{"formula": "one N atom replacing one O atom in amorphous In-Ga oxide (In:Ga atomic ratio 2:1)", "case": "site-averaged (n = 5), host O bonded to 2 In and 1 Ga before substitution", "xc": "DFT-HSE06", "remark": "a learned potential made the glass; not checked against measurements, and a related check on crystals missed; the RPA puts such levels lower in energy", "(1+/1-) defect level below the bottom of the conduction band [eV]": 0.54}